Computed values

compound  symmetry  system  method  local spin population from Voronoi analysis [electrons]  s contribution to the site's PAW-sphere spin magnetisation [electrons]  p-orbital spin population in the atom's PAW sphere [electrons]  d-projected spin magnetization within the atom's PAW sphere [electrons]
4H-SiC  P63mc  Be on Si's site next to P on C's site, 4H polytype, charge 0, spin 1/2, on the hexagonal site of Si and the quasi-cubic site of C, about C1 symmetry, nucleus: P with 1 Be at 2.12 Å and 3 Si at 2.16 to 2.17 Å, part of the defect and with the most spin  HSE06  0.253  0.023  0.171  -0.001